First-principles data

- an extra Ba atom in amorphous SiO2, charge 0, mean over cells' lowest sites: r2SCAN meta-GGA (remark: a learned potential made the glass) Ba Bader charge 1.68 e, net spin moment 0 μ_B
- interstitial Ba in organosilicate glass (SiCOH) with a CH3/Si ratio of 2/3, defect charge +2, energetically preferred site of each cell, arithmetic mean over cells: r2SCAN meta-GGA (remark: the glass is a bond-switching model) Ba Bader charge 1.73 e, net spin moment 0 μ_B